DFT results

3C-SiC (F-43m) containing 1.5×10²¹ cm⁻³ of substitutional In_Si (3.12% of the Si sublattice), non-SOC calculation, ordered array of neutral impurities, host at its undoped r2SCAN lattice constants
functional: LAK on r²SCAN geometries
remark: not checked against measurements; its carriers are neither clearly free nor bound
shift of the conduction band edge on doping (aligned at the host's cores): 0.096 eV
spectral weight kept by the conduction band edge: 97 %
share of the conduction band edge on In: 3.2 %
spin splitting of the conduction band edge (minority minus majority): -0.001 eV

4H-SiC (P63mc) with Al on 2.08% of the C sites (1.0×10²¹ cm⁻³), periodic array of neutral dopants, site beside 4 Si (hexagonal), at the undoped r2SCAN lattice, site symmetry 3m, no spin-orbit coupling
functional: TASK on r²SCAN geometries
remark: not checked against measurements; another form is close in energy, and other methods may prefer it
shift of the conduction band edge on doping (aligned at the host's cores): -0.016 eV
spectral weight kept by the conduction band edge: 96 %
share of the conduction band edge on Al: 2.0 %
spin splitting of the conduction band edge (minority minus majority): 0.019 eV

2H-MoSe2 (P63/mmc) with N on 1.56% of the Se sites (5.0×10²⁰ cm⁻³), bulk layered crystal, periodic array of neutral dopants, at the undoped r2SCAN+rVV10 lattice, no spin-orbit coupling
functional: LAK on r²SCAN+rVV10 geometries
remark: not checked against measurements; its carriers are neither clearly free nor bound
shift of the conduction band edge on doping (aligned at the host's cores): 0.048 eV
spectral weight kept by the conduction band edge: 93 %
share of the conduction band edge on N: 0.2 %
spin splitting of the conduction band edge (minority minus majority): 0.018 eV

4H-SiC (P63mc) with Sb on 2.78% of the C sites (1.3×10²¹ cm⁻³), periodic array of neutral dopants, site beside 4 Si (hexagonal), at the undoped r2SCAN lattice, site symmetry 3m, no spin-orbit coupling
functional: r2SCAN
remark: not checked against measurements; another form is close in energy, and other methods may prefer it
shift of the conduction band edge on doping (aligned at the host's cores): -0.182 eV
spectral weight kept by the conduction band edge: 92 %
share of the conduction band edge on Sb: 5.5 %

GaN (P63mc) at a doping level of 2.7×10²¹ cm⁻³ (6.25% substitution of Ga by Cd), non-SOC calculation, ordered array of neutral impurities, host at its undoped r2SCAN lattice constants
functional: TASK on r²SCAN geometries
remark: not checked against measurements; its carriers are neither clearly free nor bound
shift of the conduction band edge on doping (aligned at the host's cores): 0.011 eV
spectral weight kept by the conduction band edge: 99 %
share of the conduction band edge on Cd: 3.1 %
spin splitting of the conduction band edge (minority minus majority): 0.039 eV

2H-WSe2 (P63/mmc) with N on 1.56% of the Se sites (5.0×10²⁰ cm⁻³), bulk layered crystal, periodic array of neutral dopants, at the undoped r2SCAN+rVV10 lattice, no spin-orbit coupling
functional: r²SCAN on r²SCAN+rVV10 geometries
remark: not checked against measurements; its carriers are neither clearly free nor bound
shift of the conduction band edge on doping (aligned at the host's cores): 0.055 eV
spectral weight kept by the conduction band edge: 94 %
share of the conduction band edge on N: 0.3 %
spin splitting of the conduction band edge (minority minus majority): 0.012 eV

3C-SiC (F-43m) at a substitutional Sb doping level of 7.6×10²⁰/cm³ (1.56% of C sites), non-SOC calculation, ordered array of neutral impurities, host at its undoped r2SCAN lattice constants
functional: LAK on r²SCAN geometries
remark: not checked against measurements
shift of the conduction band edge on doping (aligned at the host's cores): -0.109 eV
spectral weight kept by the conduction band edge: 98 %
share of the conduction band edge on Sb: 2.6 %

3C-SiC (F-43m) containing 1.5×10²¹ cm⁻³ of substitutional Ga_C (3.12% of the C sublattice), non-SOC calculation, ordered array of neutral impurities, host at its undoped r2SCAN lattice constants
functional: TASK on r²SCAN geometries
remark: not checked against measurements
shift of the conduction band edge on doping (aligned at the host's cores): 0.038 eV
spectral weight kept by the conduction band edge: 96 %
share of the conduction band edge on Ga: 3.2 %
spin splitting of the conduction band edge (minority minus majority): 0.018 eV

GaN (P63mc) at a doping level of 2.7×10²¹ cm⁻³ (6.25% substitution of N by Si), non-SOC calculation, ordered array of neutral impurities, host at its undoped r2SCAN lattice constants
functional: TASK on r²SCAN geometries
remark: not checked against measurements
shift of the conduction band edge on doping (aligned at the host's cores): 0.078 eV
spectral weight kept by the conduction band edge: 81 %
share of the conduction band edge on Si: 0.8 %
spin splitting of the conduction band edge (minority minus majority): 0.019 eV

Ge-substituted InP (F-43m, 1.56% Ge occupancy on the P site, 3.1×10²⁰ cm⁻³), neutral dopants in a periodic supercell, lattice constants fixed at the undoped r2SCAN+rVV10 values, without SOC
functional: LAK on r²SCAN geometries
remark: not checked against measurements; its carriers are neither clearly free nor bound
shift of the conduction band edge on doping (aligned at the host's cores): 0.031 eV
spectral weight kept by the conduction band edge: 99 %
share of the conduction band edge on Ge: 0.5 %
spin splitting of the conduction band edge (minority minus majority): 0.001 eV

N-doped 2H-WSe2 (P63/mmc, 6.25% of Se sites substituted, 2.0×10²¹ cm⁻³), layered bulk crystal, periodic neutral dopants, pristine r2SCAN+rVV10 cell, no SOC
functional: HSE06 on r²SCAN+rVV10 geometries
remark: not checked against measurements; its carriers are neither clearly free nor bound
shift of the conduction band edge on doping (aligned at the host's cores): 0.177 eV
spectral weight kept by the conduction band edge: 84 %
share of the conduction band edge on N: 0.6 %

3C-SiC (F-43m) with B on 1.56% of the C sites (7.6×10²⁰ cm⁻³), periodic array of neutral dopants, at the undoped r2SCAN lattice, no spin-orbit coupling
functional: LAK on r²SCAN geometries
remark: not checked against measurements; its carriers are neither clearly free nor bound
shift of the conduction band edge on doping (aligned at the host's cores): 0.032 eV
spectral weight kept by the conduction band edge: 100 %
share of the conduction band edge on B: 0.4 %
spin splitting of the conduction band edge (minority minus majority): -0.001 eV

P63mc 4H-SiC with 1.56% substitution of C by Ge (7.6×10²⁰ cm⁻³), neutral dopant in a periodic supercell, quasi-cubic site with 4 Si neighbors, undoped r2SCAN lattice parameters, 3m site symmetry, without SOC
functional: LAK on r²SCAN geometries
remark: not checked against measurements; another form is close in energy, and other methods may prefer it
shift of the conduction band edge on doping (aligned at the host's cores): -0.028 eV
spectral weight kept by the conduction band edge: 80 %
share of the conduction band edge on Ge: 1.1 %

ZnO (P63mc) at a doping level of 2.6×10²¹ cm⁻³ (6.25% substitution of O by S), non-SOC calculation, ordered array of neutral impurities, host at its undoped r2SCAN lattice constants
functional: HSE06 on r²SCAN geometries
remark: not checked against measurements
shift of the conduction band edge on doping (aligned at the host's cores): 0.180 eV
spectral weight kept by the conduction band edge: 94 %
share of the conduction band edge on S: 2.7 %

InGaZnO4:Ta (R3m, 25% substitution on the Zn site, [Ta] = 3.1×10²¹ cm⁻³), non-SOC calculation, crystal with distinct Ga and Zn layers, ordered array of charge-neutral dopants, local symmetry C_s, undoped lattice constants from r2SCAN
functional: HSE06 on r²SCAN geometries
remark: not checked against measurements; another form is close in energy, and other methods may prefer it
shift of the conduction band edge on doping (aligned at the host's cores): -0.617 eV
spectral weight kept by the conduction band edge: 97 %
share of the conduction band edge on Ta: 2.3 %
spin splitting of the conduction band edge (minority minus majority): 0.095 eV

P6_3mc GaN with a substitutional Ge_N concentration of 9.2×10²⁰ cm⁻³ (2.08% of N sites), non-SOC calculation, ordered array of neutral impurities, host at its undoped r2SCAN lattice constants
functional: TASK on r²SCAN geometries
remark: not checked against measurements
shift of the conduction band edge on doping (aligned at the host's cores): 0.085 eV
spectral weight kept by the conduction band edge: 95 %
share of the conduction band edge on Ge: 0.8 %
spin splitting of the conduction band edge (minority minus majority): 0.012 eV

3C-SiC (F-43m) containing 1.8×10²¹ cm⁻³ of substitutional B_C (3.7% of the C sublattice), non-SOC calculation, ordered array of neutral impurities, host at its undoped r2SCAN lattice constants
functional: HSE06 on r²SCAN geometries
remark: not checked against measurements; its carriers are neither clearly free nor bound
shift of the conduction band edge on doping (aligned at the host's cores): 0.078 eV
spectral weight kept by the conduction band edge: 99 %
share of the conduction band edge on B: 1.4 %
spin splitting of the conduction band edge (minority minus majority): 0.008 eV

4H polytype of SiC (P6₃mc) with gallium substituted for 2.08% of its carbon atoms (1.0×10²¹ dopants per cm³), r2SCAN cell dimensions of the dopant-free crystal, periodic neutral dopants, h site 4-fold coordinated by Si, local point group 3m, spin-orbit effects excluded
functional: r2SCAN
remark: not checked against measurements; another form is close in energy, and other methods may prefer it
shift of the conduction band edge on doping (aligned at the host's cores): 0.009 eV
spectral weight kept by the conduction band edge: 96 %
share of the conduction band edge on Ga: 2.5 %
spin splitting of the conduction band edge (minority minus majority): 0.010 eV

4H polytype of SiC (P6₃mc) with boron substituted for 2.08% of its carbon atoms (1.0×10²¹ dopants per cm³), neutral dopant in a periodic supercell, quasi-cubic site with 4 Si neighbors, undoped r2SCAN lattice parameters, 3m site symmetry, without SOC
functional: HSE06 on r²SCAN geometries
remark: not checked against measurements; another form is close in energy, and other methods may prefer it; its carriers are neither clearly free nor bound
shift of the conduction band edge on doping (aligned at the host's cores): 0.064 eV
spectral weight kept by the conduction band edge: 99 %
share of the conduction band edge on B: 0.5 %
spin splitting of the conduction band edge (minority minus majority): 0.008 eV

3C-SiC (F-43m) at a substitutional Bi doping level of 4.5×10²⁰/cm³ (0.926% of C sites), non-SOC calculation, ordered array of neutral impurities, host at its undoped r2SCAN lattice constants
functional: r2SCAN
remark: not checked against measurements
shift of the conduction band edge on doping (aligned at the host's cores): -0.054 eV
spectral weight kept by the conduction band edge: 98 %
share of the conduction band edge on Bi: 1.4 %

3C-SiC (F-43m) with N on 3.7% of the Si sites (1.8×10²¹ cm⁻³), periodic array of neutral dopants, at the undoped r2SCAN lattice, site symmetry 3m, no spin-orbit coupling
functional: HSE06 on r²SCAN geometries
remark: not checked against measurements
shift of the conduction band edge on doping (aligned at the host's cores): 0.145 eV
spectral weight kept by the conduction band edge: 88 %
share of the conduction band edge on N: 3.8 %
spin splitting of the conduction band edge (minority minus majority): -0.106 eV

P63mc 4H-SiC with 0.781% substitution of C by B (3.8×10²⁰ cm⁻³), neutral dopant in a periodic supercell, quasi-cubic site with 4 Si neighbors, undoped r2SCAN lattice parameters, 3m site symmetry, without SOC
functional: TASK on r²SCAN geometries
remark: not checked against measurements; another form is close in energy, and other methods may prefer it; its carriers are neither clearly free nor bound
shift of the conduction band edge on doping (aligned at the host's cores): 0.022 eV
spectral weight kept by the conduction band edge: 99 %
share of the conduction band edge on B: 0.3 %
spin splitting of the conduction band edge (minority minus majority): 0.002 eV

3C-SiC (F-43m) at a substitutional In doping level of 7.6×10²⁰/cm³ (1.56% of Si sites), non-SOC calculation, ordered array of neutral impurities, host at its undoped r2SCAN lattice constants
functional: r2SCAN
remark: not checked against measurements; its carriers are neither clearly free nor bound
shift of the conduction band edge on doping (aligned at the host's cores): 0.054 eV
spectral weight kept by the conduction band edge: 98 %
share of the conduction band edge on In: 1.5 %
spin splitting of the conduction band edge (minority minus majority): 0.003 eV

2H-WSe2 (P63/mmc) substitutionally doped with nitrogen to 6.7×10²⁰ cm⁻³ (2.08% of the selenium sites), layered bulk crystal, periodic neutral dopants, pristine r2SCAN+rVV10 cell, no SOC
functional: r²SCAN on r²SCAN+rVV10 geometries
remark: not checked against measurements; its carriers are neither clearly free nor bound
shift of the conduction band edge on doping (aligned at the host's cores): 0.071 eV
spectral weight kept by the conduction band edge: 93 %
share of the conduction band edge on N: 0.2 %
spin splitting of the conduction band edge (minority minus majority): 0.007 eV